Task: estimate the DFT-r2SCAN result for AgGaSn2 in P4/mmm, no. 123.
Answer: lattice constant a 3.263 Å and lattice constant c 8.409 Å

Task: estimate the DFT-HSE06 result for LiY3 in P63/mmc, no. 194 (remark: doubtful: the cell and its end members may not have kept one structure).
Answer: energy of mixing from Li and Y in the P63/mmc structure 203.0 meV/atom

Task: estimate the DFT-r2SCAN result for CoGe4Ir3Ta4 in Pm, no. 6.
Answer: computed band gap 0.00 eV

Q: What does r2SCAN+rVV10 give for Al-site Sn in AlCuHg2Te4 in Pmn21, no. 31 (1/4 substitution) (remark: doubtful)?
A: The substitution energy is 1.51 eV.

Q: What does DFT (LDA) give for the (001) face of CsF2Tl in C2/m, no. 12 (d_slab = 16.2 Å)?
A: The electron affinity is 2.03 eV.

Q: What does r2SCAN+rVV10 give for AlMnPd6 in P4/mmm, no. 123?
A: The density of states within about 0.4 eV of the Fermi level is 0.746 states/eV per atom, the spin polarisation near the Fermi level is -4.00 % and the largest spin moment on one atom is 4.221 μB.

Q: What does DFT-HSE06 give for the neutral P vacancy in ordered AlP0.5As0.5 in C2/m, no. 12 (32-atom simulation cell)?
A: The density of states within about 0.4 eV of the Fermi level is 0.107 states/eV per atom.

Task: estimate the DFT-PBEsol result for the (100) face of C2CaRhRu in I-4m2, no. 119 (d_slab = 14.8 Å).
Answer: density of states within about 0.2 eV of the Fermi level 0.414 states/eV per atom